Calculated properties

formula & space group & system & lab value & theory & remark & result \\
\hline
ordered WTe$_{0.75}$S$_{1.25}$ & - & freestanding sheet & - & r²SCAN & - & near-Fermi-level density of states (DOS, window half-width ≈ 0.4 eV) 0.196 states/eV per atom \\
hexagonal ordered W$_{0.25}$Mo$_{0.75}$Se$_2$ & #187 & neutral vacancy on the Se sublattice (site 1 of 4), 36-atom supercell, elemental reference states & - & r2SCAN+D3(BJ) & - & E$_{form}$ 3.32 eV \\
tetragonal YSc$_2$InN$_4$(100) surface & #119 & film thickness 11.6 Å & - & revTPSS & - & electron affinity χ 2.54 eV \\
B3 AlP(110) surface & - & film thickness 9.7 Å & bulk AlP (F-43m): smallest direct gap 3.6 eV (298 K, at zone centre) & HSE06@PBE & - & calculated lowest direct band-gap energy E$_{dir}$ 2.052 eV \\
wurtzite AlN & P63mc & Ga substituting for Al, 1 in 24 & undoped AlN (2H, P63mc): band gap 6.2 eV (direct) & TPSS & - & calculated maximum bandgap in the neighbourhood of the Fermi energy 4.136 eV; calculated HOMO-LUMO gap 4.136 eV \\
monoclinic Co$_5$Ag$_2$ & #12 & - & - & GGA-PBE & - & lattice constant a 4.573 Å; lattice constant b 2.635 Å; cell parameter along the c axis 15.19 Å; calculated density 9.305 g/cm³; average distance from each atom to its closest neighbor 2.492 Å; average bond length from Ag to its 12 closest atoms 2.720 Å \\
CsNa3O2 & C2/m & (100) surface, 20.1 Å film & - & GGA-PBEsol & - & IP 2.84 eV \\
orthorhombic Mg$_2$SnS$_3$ & #71 & neutral vacancy on the Sn sublattice, 30-atom supercell, elemental reference states & - & GGA-PBE & doubtful: it includes the strain energy of another functional's geometry & E$_{form}$ -0.03 eV \\
orthorhombic ordered CdS$_{0.875}$Se$_{0.125}$ & #65 & neutral vacancy on the S sublattice (site 3 of 3), 32-atom supercell, elemental reference states & - & LDA & doubtful: it includes the strain energy of another functional's geometry & E$_{form}$ 2.40 eV \\
trigonal ordered Hf$_{0.2}$Ti$_{0.8}$Se$_2$ & #164 & Sb substitutional on Ti (site 2 of 2), 1/12 substitution & - & GGA-PBE & - & near-Fermi-level density of states (DOS, window half-width ≈ 0.4 eV) 0.303 states/eV per atom \\
trigonal TiSnS$_2$Se$_2$ & #156 & - & - & PBE+D3(BJ) & - & near-Fermi-level density of states (DOS, window half-width ≈ 0.4 eV) 0.166 states/eV per atom \\
orthorhombic ordered Cd$_{0.75}$Zn$_{0.25}$Te$_{0.25}$Se$_{0.75}$ & #38 & - & - & AM05 & - & orientationally averaged effective hole mass (harmonic average) 0.179 m_e; mixing energy relative to Cd$_3$ZnTe$_4$ and Cd$_3$ZnSe$_4$ in the Amm2 structure -0.905 meV per atom \\
Ge3C & P-4m2 & - & - & GGA-PBEsol & - & calculated electronic band gap 0.00 eV \\
monoclinic ordered Ga$_{0.6}$Al$_{0.4}$As$_{0.2}$Sb$_{0.8}$(010) surface & #8 & film thickness 8.6 Å & - & rev-vdW-DF2 & - & IP 4.73 eV \\
tetragonal FeSe & #129 & - & - & GGA-PBE & doubtful & near-Fermi-level density of states (DOS, window half-width ≈ 0.2 eV) 0.751 states/eV per atom; average electron speed at the Fermi level 2.509 10⁵ m/s \\
Na2PtO2 & Immm & (010) surface, 4.6 Å film & - & rVV10 & - & electron affinity χ 2.73 eV \\
WCu & P4/mmm & neutral Cu-on-W antisite, under -3% of biaxial strain in the (001) plane, 32-atom cell, W-rich & - & LDA & doubtful: it includes the strain energy of another functional's geometry & E$_{form}$ -0.38 eV \\
trigonal Ti$_3$CN$_2$(10$\bar{1}$0) surface & #164 & film thickness 10.4 Å & - & GGA-PBEsol & doubtful: the average over energy may be far from the value at the Fermi level itself, and can even change the other way & near-Fermi-level density of states (DOS, window half-width ≈ 0.2 eV) 0.389 states/eV per atom \\
SnHfSiO6 & P2 & - & - & rSCAN & doubtful: it includes the strain energy of another functional's geometry & mixing energy relative to SnSi$_2$O$_6$ and SnHf$_2$O$_6$ in the C222 structure -1.451 meV per atom \\
In2Ga2AlAs5 & R3m & (11-20) surface, 6.3 Å film & - & PET-OMAD-S (machine-learned potential) & - & surface energy σ 0.60 J/m2 \\
rhombohedral Co$_2$Cr$_3$FeO$_8$ & #166 & - & - & SevenNet-0 (machine-learned potential) & not the ground state & S-wave velocity of the polycrystalline material 2.998 km s⁻¹; Debye temperature Θ$_D$ from the average sound velocity 453.1 K \\
orthorhombic ordered WGe$_{0.5}$Si$_{1.5}$(010) surface & #38 & film thickness 4.6 Å & - & LDA & doubtful: it includes the strain energy of another functional's geometry & surface energy σ 2.47 J/m2 \\
AlInN2 & P-4m2 & - & - & PBEsol+D3 & - & Hill shear modulus 70.45 GPa; E$_{VRH}$ 184.4 GPa; max. Γ phonon freq. (computed cell) 658.9 cm⁻¹; mixing energy relative to InN and AlN in the F$\bar{4}$3m structure 54.04 meV per atom; Poisson's ratio (Hill) 0.309; isotropic aggregate V$_P$ 6.791 km s⁻¹ \\
K2PdF6 & Fm-3m & - & - & GGA-PBEsol & - & static dielectric constant ε$_0$ 6.7 \\
trigonal ordered Sn$_{0.375}$Ge$_{0.625}$ & #156 & P substitutional on Ge (site 2 of 5), 20% P doping & - & LDA & - & calculated HOMO-LUMO gap 0.000 eV \\
hexagonal SrGa$_2$ & #191 & neutral interstitial O, simulation box of 24 atoms & - & MS2 & - & near-Fermi-level density of states (DOS, window half-width ≈ 0.4 eV) 0.403 states/eV per atom \\
orthorhombic SnSi$_2$Ge$_3$ & #36 & - & - & r²SCAN & - & calculated electronic band gap 0.49 eV \\
W4Se7S & R3m & sheet, 1 layer & - & LDA & doubtful & electron affinity χ 3.89 eV \\
Ge3N4 & I-43d & neutral F interstitial, 28-atom cell & - & optB86b-vdW & - & net magnetic moment of the simulation cell (spin only) 1 μ_B; largest single-site spin moment (m$_{max}$) 0.089 μ_B \\
rammelsbergite (NiAs2) & Pnnm & (010) surface, 11.5 Å film & - & GGA-PBEsol & - & work function φ 4.88 eV \\
Ga2TeSe & P3m1 & - & - & PBE+D3 & - & electron effective mass 0.07 m_e \\
rhombohedral Hf$_2$NP(11$\bar{2}$0) surface & #166 & film thickness 6.8 Å & - & GGA-PBE & - & work function φ 3.80 eV \\